crystal; symmetry; case; method; remark; result
FeAs2O; Pmc2_1; neutral O vacancy (V_O), 32-atom supercell, elemental reference states; GAM; doubtful: it includes the strain energy of another functional's geometry; formation enthalpy 2.58 eV
V2TaNbO8; Immm; neutral vanadium vacancy (Vac_V), 36 atoms/cell; HSE06; -; "DOS near E_F (about ±0.4 eV) 0.038 states/eV per atom; spin polarization around the Fermi energy 99.95 %; total spin magnetic moment of the cell 7 μB; largest local magnetic moment (spin contribution) 1.619 μB"